Calculated properties

DFT (PBEsol) predicts that the (10$\bar{1}$0) face of hafnium titanium silicide (HfTiSi) in P$\bar{6}$2m, #189 (18.0 Å film) has a surface energy of 2.62 J/m².

DFT (PBEsol) gives Na$_\text{Ba}$ in cubic perovskite BaMoO$_3$ (25% Na) a near-Fermi-level density of states (DOS, window half-width ≈ 0.4 eV) of 0.334 states/eV per atom.

DFT (PBEsol) gives the (11$\bar{2}$0) face of sodium selenide (NaSe) in P6$_3$/mmc, #194 (9.3 Å film) a conduction band minimum below the vacuum level of 3.21 eV.

hybrid DFT (HSE06) predicts that the (100) face of Fe$_3$Pt$_2$Ni intermetallic in C2/m, #12 (12.8 Å film) (remark: doubtful: it includes the strain energy of another functional's geometry) has a surface energy of 1.36 J/m².

PET-MAD-S 1.6 (machine-learned potential) gives Cu$_2$GaBSe$_3$S in Pm, #6 a shear sound speed (polycrystalline) of 2.595 km/s and a θ$_D$ from the mean sound velocity of 325.5 K.

DFT (r2SCAN) gives neutral Br$_\text{Cl}$ in a sheet of AgBrCl (36-atom cell) a height difference Δz between the highest and lowest atoms of 3.241 angstrom, an average outward displacement of the defect's nearest neighbors of 0.000 angstrom and a largest host-atom relaxation distance of 0.046 angstrom.

PET-OMat-S (machine-learned potential) gives InAl8 in I4/mmm a cell volume per atom of 17.7 Å³ per atom.

DFT (LDA) gives a two-dimensional structure of vanadium molybdenum sulfide (V$_2$MoS$_6$) in C2/m, #12 (2 layers) a WF of 5.92 eV.

r²SCAN+rVV10 predicts that Zr$_5$Co$_2$Ga intermetallic in I4/mcm, #140 has a near-Fermi-level density of states (DOS, window half-width ≈ 0.4 eV) of 0.988 states/eV per atom.

hybrid DFT (HSE06) gives a (100)-cut slab of BaMgAsF (about 11 Å thick (on the ordered crystal's own axes), with P for the outermost As) a theoretical minimum direct energy gap of 2.084 eV.

DFT (r2SCAN) predicts that NiAgCu$_3$ intermetallic in R3m, #160 has a formation energy per atom of 0.14 eV per atom.

optB88-vdW gives the (110) face of sodium strontium arsenide (NaSrAs) in F$\bar{4}$3m, #216 (15.1 Å film) a theoretical band gap of 0.80 eV.